formula; symmetry; system; theory; d(C–Ta) at the defect [angstrom]
HZO (HfZrO4); No. 7; carbon-tantalum pair (C_O–Ta_Hf), polar o-phase, alternating Hf/Zr (001) layers, q = -3, 4-coordinate O site, defect point group C1; PBEsol at r2SCAN's lattice; 1.983